Calculated properties

trigonal PbHgSe (space group No. 156) was studied in GGA-PBEsol, where its elastic stiffness constant C44 equals 16.89 GPa, its Poisson's ratio (Voigt–Reuss–Hill average) equals 0.288, its longitudinal sound velocity v_l (polycrystalline) equals 2.056 km/s, its shear sound speed (polycrystalline) equals 1.121 km/s and its Debye temperature from elastic constants equals 122.2 K. monoclinic Zn₅MgS₄Te₂ (space group No. 8) was studied in GGA-PBEsol, where its calculated electronic band gap equals 1.0 eV. Within GGA-PBEsol, NaBiOTe (space group P4/nmm) is found to have a formation energy from the elements of -0.8 eV/atom. Within PBEsol on HSE06 bands + SOC, wurtzite beryllium selenide (biaxially strained by -1.5% in the (112̄0) plane) is found to have a hole mobility μ_h at 300 K (averaged over directions) of 370.8 cm²/Vs and a 300 K average hole mobility in the plane of the applied strain of 423.9 cm²/Vs.